We ran r2SCAN + a Boltzmann size-effect model on Pd2Si [P-62m] ((10-10) top surface, current in that plane and perpendicular to [0001], single crystal with fully diffuse surfaces) (remark: not checked against measurements; its bulk resistivity comes from a calculation that missed its lab check; the phonons aren't converged) and found that its 295 K resistivity of a square nanowire, 5 nm × 5 nm cross-section is 71.3 μΩ cm, its 295 K resistivity of a square nanowire, 10 nm × 10 nm cross-section is 47.6 μΩ cm and its 295 K resistivity of a square nanowire, 20 nm × 20 nm cross-section is 35.6 μΩ cm.

When gaseous Ru(chd)(CO) (name: carbonyl(1,3-cyclohexadiene)ruthenium) is calculated with binary-encounter-Bethe (BEB) theory on Hartree-Fock orbitals with an ωB97M-V threshold (remark: not checked against measurements; Hartree-Fock's electronic state may differ from DFT's), the total cross section for ionization by electron impact at 8 eV is 0.148 Å², the total cross section for ionization by electron impact at 10 eV is 0.741 Å², the total cross section for ionization by electron impact at 12 eV is 1.98 Å², the total cross section for ionization by electron impact at 15 eV is 4.29 Å², the total cross section for ionization by electron impact at 20 eV is 8.77 Å² and the total cross section for ionization by electron impact at 30 eV is 15.6 Å².

When oxygen-deficient B-doped rutile TiO2 (2 Ti-site B and 1 O vacancy in 16 f.u.) (minimum-energy configuration among those tried, relaxed to σ = 0, SG P1, ideal rutile axes a ≤ b, one domain, 0 K, constant strain) is calculated with r2SCAN+rVV10 with PBEsol's Born charges and ε∞ (remark: this method missed its lab check; the cell is polar, so this may be a frozen ferroelectric's response; undoped rutile TiO2 comes out much too soft), the large-signal permittivity along c over ±1 MV/cm is 81.8, the change in c-axis polarization on applying 1 MV/cm along c with the stiffer polarity is 7.05 μC/cm², the stored energy per unit volume at 1 MV/cm applied along c in the stiffer sense is 3.48 J/cm³, the induced polarization at 1 MV/cm in the softer direction along the c axis is 7.26 μC/cm² and the U_stored (E = 1 MV/cm, E ∥ c, softer polarity) is 3.63 J/cm³.

When a Zn atom (bonded to 4 O; 2.61 Å from the defect) at interstitial H (charge -1; as H on metal; nearest metals Zn at 1.6 Å, Zn at 2.6 Å, Ga at 2.7 Å, Zn at 3.1 Å and In at 3.1 Å) in low-density amorphous InGaZnO4 (5.24 g/cm³) is calculated with DFT-r2SCAN (remark: not checked against measurements; a learned potential made the glass; usually not the lowest form at this charge; without the cell's charged background, about 0.2 eV higher per unit of positive charge; with the core hole its sign may differ), the Zn 1s XPS binding energy shift (initial-state approximation) referenced to the mean of all Zn sites in the defect-free film is -0.11 eV and the Zn 1s BE shift (initial state only, same atom, defective minus pristine) is -0.03 eV.

We ran DFT-r2SCAN on an O atom (bonded to 1 In, 1 Ga and 1 Zn; 2.72 Å from the defect) at interstitial H (charge -1; as H on metal; nearest metals Zn at 1.6 Å, Zn at 1.7 Å, Zn at 2.9 Å, Ga at 3.2 Å and In at 3.5 Å) in non-crystalline In–Ga–Zn oxide with [In]:[Ga]:[Zn] = 1:1:4 (remark: not checked against measurements; a learned potential made the glass; usually not the lowest form at this charge; includes a lasting rearrangement of the glass; without the cell's charged background, about 0.2 eV higher per unit of positive charge; with the core hole its sign may differ) and found that its O 1s XPS binding energy shift (initial-state approximation) referenced to the mean of all O sites in the defect-free film is -0.27 eV and its O 1s BE shift (initial state only, same atom, defective minus pristine) is -0.11 eV.

We ran PBEsol on r2SCAN+rVV10 geometries on an unsupported 6-cation-layer (001) slab cleaved from ferroelectric o-HfO2 (Pca21) (polarization axis c, +3% applied biaxial strain, 1 OH⁻ bound to the positively poled surface and as many H⁺ to the negatively poled one per 28 Å² cell) (remark: not checked against measurements) and found that its γ_surf (mean of both faces, relative to the equally strained crystal and free H2O at 0 K) is 1.2 J/m2, its energy relative to the bulk monoclinic (P21/c) phase without strain and free H2O at 0 K is 492.3 meV per cation and its energy of the equally strained parent crystal relative to the unstrained bulk monoclinic (P21/c) phase is 139.6 meV per cation.

When an O atom (neighbours Zn at 2.02 Å (which has 4 O), In at 2.15 Å (5 O), In at 2.17 Å (5 O), In at 2.22 Å (6 O); H at 2.26 Å; 2.26 Å from the defect) at interstitial H (charge -1; as H on metal; nearest metals In at 1.7 Å, In at 2.2 Å, Zn at 2.3 Å, Zn at 3.4 Å and In at 3.5 Å) in amorphous In-Ga-Zn oxide (In:Ga:Zn = 10:1:1) is calculated with HSE06 ΔSCF on r2SCAN geometries (remark: not checked against measurements; a learned potential made the glass; usually not the lowest form at this charge; includes a lasting rearrangement of the glass; without the cell's charged background, about 0.2 eV higher per unit of positive charge), the O 1s XPS binding energy shift vs. the mean over O atoms in the defect-free film is 0.52 eV.

We ran HSE06 + transition-state theory with r2SCAN prefactors on interstitial hydrogen in amorphous gallium zinc oxide (Ga:Zn = 5:1) (sample-averaged value) (remark: a learned potential made the glass; the activation energy is too high, to judge by measurements) and found that its log10 of the defect diffusivity in cm²/s, charge +1, 100 °C is -19.3, its log10 of the defect diffusivity in cm²/s, charge +1, 200 °C is -15.5, its log10 of the defect diffusivity in cm²/s, charge +1, 300 °C is -13.0 and its log10 of the defect diffusivity in cm²/s, charge +1, 400 °C is -11.3.

When a free pair of neutral boron and barium atoms (lowest electronic state found, relative to the separated-atom limit) is calculated with scalar-relativistic LDA (remark: not checked against measurements), the interaction energy ΔE_int at 0.45 Å is 809.7 eV, the interaction energy ΔE_int at 0.5 Å is 607.1 eV, the interaction energy ΔE_int at 0.6 Å is 351.9 eV, the interaction energy ΔE_int at 0.7 Å is 214.8 eV, the interaction energy ΔE_int at 0.8 Å is 138.2 eV and the interaction energy ΔE_int at 0.9 Å is 91.61 eV.

We ran detailed balance with unit sticking on rev-vdW-DF2 on CH3C(O)CHCCH2 adsorbate on PtSi(011) with Si termination, indexed with axes b < a < c (remark: this method missed its lab check on binding energies) and found that its log10 k_des(200 °C) in s⁻¹ is -14.2, its log10 k_des(300 °C) in s⁻¹ is -8.3 and its log10 k_des(400 °C) in s⁻¹ is -4.1.

We ran r2SCAN+rVV10 on HfCl4 adsorbed on TiN(111), with a full layer of O in the places of the next N (coverage 1.08 per nm², intact) (remark: an idealized termination; at best metastable, as a reacted form is lower in r2SCAN+rVV10) and found that its shortest adsorbate-surface Hf(ads)···O(surf) contact (non-bonded) is 3.60 Å and its maximum change in Hf–Cl bond length upon adsorption is 0.004 Å.

We ran DD-RSH-CAM on interstitial W in HfSiO4 [I41/amd] (remark: a lower state may be missing; spin-orbit coupling matters here, and is left out; less sure for a partly filled d or f shell; an unsure finite-size correction; this method missed its lab check) and found that its ε(5+/6+) − Ev is 2.33 eV and its Ec − ε(5+/6+) is 6.53 eV.

When an ordered monolayer of the carboxylic acid C13H10O2 (R-COOH → RCOO* + ½ H2, R = biphenyl-4-yl) on clean Ru(0001) single-crystal surface (molecules packed at 3.17 per nm², 1 to a cell) is calculated with optB88-vdW on rev-vdW-DF2 geometries (remark: this kind of calculation missed its lab check; such changes were mostly too negative; noisy by about 0.05 eV), the work-function modification Δϕ due to the coating is -1.46 eV.

When a C atom (bonded to 3 H and N, and to Mo of the surface) of intact adsorbed Ta(NMe2)5 on uncovered (110) face of molybdenum (surface coverage 0.89 nm⁻²) is calculated with r2SCAN ΔSCF on r2SCAN+rVV10 geometries (remark: its lab check passed, but had no case like this; partly dissociated, with a bond stretched by over 18%; at best metastable, as a reacted form is lower), the binding energy Eb of the carbon 1s level with respect to the Fermi energy after calibration to one experimental line is 285.41 eV.

We ran r2SCAN+rVV10//rev-vdW-DF2 on atomic Cl adsorbed on Al/Ni-terminated NiAl(110) precovered with 6.4 CH per nm² (slab area 0.94 × 10⁻¹⁴ cm² per cell) (remark: the same calculation in rev-vdW-DF2 missed its lab check on clean surfaces; the surface itself rearranges; the layer has a lower arrangement that the search missed) and found that its adsorption energy E_ads (negative = bound) is -3.27 eV and its ΔE_ads relative to the clean surface (positive = weaker adsorption) is 0.19 eV.

We ran harmonic transition-state theory on rev-vdW-DF2 on the elementary step CNH2* + * → CNH* + H* on Ir(111) (remark: this method missed its lab check on barriers) and found that its log₁₀ of the forward rate constant kf (s⁻¹) at 200 °C is -0.6, its log₁₀ of the forward rate constant kf (s⁻¹) at 300 °C is 1.6, its log₁₀ of the forward rate constant kf (s⁻¹) at 400 °C is 3.2 and its log10 of the reverse rate constant in s⁻¹ at 300 °C, per site at unit coverages is 3.6.